Simulation summary

crystal & space group & functional & average volume per atom [Å3/atom] \\
\hline
CsZnI$_{3}$ & C2/m & PBEsol & 42.4 \\